DFT results

Crystal, Symmetry, System, Method, Remark, Result
Ba₃AsN, P6₃/mmc, -, r²SCAN+rVV10, -, density 5.58 g/cm³; energy above competing phases -49 meV/atom; cohesive energy 3.98 eV/atom
Mg₂HfB₆, P6/mmm, -, DFT (PBEsol), -, resistivity at 300 K 10.2 μΩ cm
GdYN₂, R-3m, -, r2SCAN meta-GGA, -, density 7.57 g/cm³; energy above competing phases 3 meV/atom; cohesive energy 6.30 eV/atom
Ag₂ZnTiTe₄, I-42m, "temperature: 600, bands: hse06, carriers: holes, doping: 19", perturbation theory (r²SCAN), -, "electronic permittivity, as AMSET was given it 10.6"
CrThAsO6, P-31c, -, r²SCAN+U, -, volume 12.1 Å³ per atom
Zn3Ga2Te4, Pmm2, -, HSE06 hybrid DFT, -, calculated band gap 0.60 eV
CoNi2Be3, P-3m1, spin-orbit: if heavy, r2SCAN meta-GGA, -, "phonon-limited resistivity at 300 K along the best direction in r2SCAN, with any correction for spin-orbit coupling 3.79 μΩ cm; ratio of the highest to the lowest resistivity by direction in r2SCAN, with any correction for spin-orbit coupling 1.82; phonon-limited resistivity at 77 K by Ziman's formula in r2SCAN, with any correction for spin-orbit coupling 0.32 μΩ cm; rise of the phonon-limited resistivity with temperature at 300 K in r2SCAN, with any correction for spin-orbit coupling 0.451 % per K; Drude lifetime of the electrons at 300 K in r2SCAN, with any correction for spin-orbit coupling 48.6 fs; plasma energy in r2SCAN, with any correction for spin-orbit coupling 4.75 eV"
Na2TaNbO4, P-6m2, temperature: 300, Boltzmann equation in the hybrid HSE06, -, "mean lattice thermal conductivity in HSE06 at 300 K 31.6 W/(m K); mean width of the phonons, as a share of their frequency, at 300 K by the Boltzmann equation in HSE06 0.98 %; share of the lattice thermal conductivity that is tunnelling between modes at 300 K by the Boltzmann equation in HSE06 0.49 %"
PtSnSe, Pca2₁, -, r²SCAN+rVV10, -, bulk modulus 123 GPa
Li₂CdPO₃N, Pmn2₁, -, "r²SCAN, without spin-orbit coupling, over all directions", -, mean electron mass 0.44 electron masses
ω-Zr, P6/mmm, -, r²SCAN+D4, -, energy of formation 0.00 eV per atom
Li₆Pr₃Bi₃Te₄O₂₄, I4₁32, -, r2SCAN meta-GGA, 4f moments left out, net moment 0.00 μB per atom
Pt₅SbSe₃, Pc, -, r2SCAN meta-GGA, -, density 12.65 g/cm³; energy above competing phases 20 meV/atom; cohesive energy 4.65 eV/atom; states at Fermi level 0.34 per eV per atom
MgNi, P4/mmm, -, r2SCAN meta-GGA, -, resistivity at 300 K 4.3 μΩ cm
CsRh₅S₈, C2/m, temperature: 300, r2SCAN meta-GGA, -, lattice thermal conductivity in its best direction at 300 K by the Boltzmann equation in r2SCAN 5.64 W/(m K); mean lattice thermal conductivity with one isotope of each element at 300 K by the Boltzmann equation in r2SCAN 3.15 W/(m K); share of the heat-carrying phonons' scattering that is by four-phonon collisions at 300 K by the Boltzmann equation in r2SCAN 11.1 %; free path beyond which half of the heat is carried at 300 K by the Boltzmann equation in r2SCAN 9.6 nm; lattice thermal conductivity along a at 300 K by the Boltzmann equation in r2SCAN 2.00 W/(m K); lattice thermal conductivity along b at 300 K by the Boltzmann equation in r2SCAN 5.64 W/(m K)
Te2Se, P21212, (001) surface, r2SCAN meta-GGA, -, surface energy 0.06 J/m²